* NbV3O8 in P2/m: PET-OMat-S (machine-learned potential) lowest optical phonon frequency at Γ (imaginary shown as negative) -106.8 cm-1
* fcc Ti: r²SCAN (remark: doubtful: it includes the strain energy of another functional's geometry) energy relative to bcc -71.34 meV atom⁻¹
* hcp Sn: SevenNet-0 (machine-learned potential) bulk modulus B0 48 GPa; vs measured: Sn (I41/amd): bulk modulus = 52 GPa (polycrystal, annealed, commercial purity)
* monoclinic Ba2BiTaO6: PBEsol ΔEf -2.62 eV atom⁻¹